First-principles data

Within HSEsol, tetragonal tin disulfide (SnS2) in #122 is found to have a theoretical E_gap of 2.77 eV. In the lab, SnS2 (P-3m1) shows a band gap of 2.2 eV (298 K, direct).